First-principles data

Formula  Symmetry  Case  Functional  Remark  Result
In3Bi3S8  R-3m  -  PET-OMAD-S (machine-learned potential)  doubtful: it relaxed to a cell whose proportions differ from the given one's by over 8%  shear modulus (Hill average) 16.16 GPa; Young's modulus (Hill average) 42.90 GPa; elastic constant C11 86.70 GPa; elastic constant C12 55.57 GPa; elastic constant C13 30.19 GPa; elastic constant C33 34.44 GPa
RbAgH2Br4  I222  chlorine-on-bromine substitution, site fraction 1/16  HSE  -  computed widest gap near the Fermi level 4.257 eV; computed gap between filled and empty levels 4.257 eV
Y2FeCo3  P6_3/mmc  (10-10) slab, 4.4 Å thick film  r²SCAN  -  work function 2.78 eV
Ti3TaMo8  Immm  iron-on-molybdenum substitution (next to 4 Mo, 1 Ta and 3 Ti), site fraction 1/24  r²SCAN  -  lattice constant a 4.436 Å; lattice constant b 8.875 Å; lattice constant c 9.578 Å; mean distance from the doped site to its 8 nearest neighbours 2.684 Å; change in volume per atom -0.911 %
Ti5In4Ga  P4/mmm  -  r2SCAN+D3(BJ)-ATM  -  density of states within about 0.2 eV of the Fermi level 0.687 states/eV per atom
Be2CdZn2Se5  R3m  neutral selenium vacancy (next to 1 Be and 3 Zn), relative to the pure elements, supercell of 40 atoms  r²SCAN  -  defect formation energy 4.08 eV
KTaS5  P21/c  neutral S vacancy (site 5 of 10), 56-atom cell, from the pure elements  GGA-PBEsol  -  defect formation energy 0.66 eV
Al2Se3  P3m1  sheet, 2 layers  r2SCAN+D3(BJ)  -  cleavage energy 0.50 J/m²
Ir3Zn2  R-3m  (10-11) slab, 9.4 Å thick film  SOGGA  -  work function 4.92 eV
La8PtAu2  C2/m  (110) slab, 10.0 Å thick film  r2SCAN+D3(BJ)  -  work function 2.74 eV
W3MoMn8  P3m1  neutral tungsten-on-manganese antisite defect (site 1 of 4), relative to the pure elements, supercell of 36 atoms  HSE  doubtful: it includes the strain energy of another functional's geometry  defect formation energy -1.32 eV
CoCu2  P2/m  (001) surface, 12.3 Å film  HSE  -  work function 4.83 eV
GeSb2Te4  R3m  zinc-on-antimony substitution (site 1 of 2), site fraction 1/8  HSE  doubtful: it includes the strain energy of another functional's geometry  substitution energy -0.35 eV
MnB3  C2/m  -  GGA-PBEsol  -  volume 7.2 Å³ per atom
Ge6SnSe8  R-3  freestanding sheet, 1L  HSE  -  ionization potential 5.89 eV
RbNa4I5  C2/m  (010) slab, 9.3 Å thick film  HSE  -  ionization potential 6.22 eV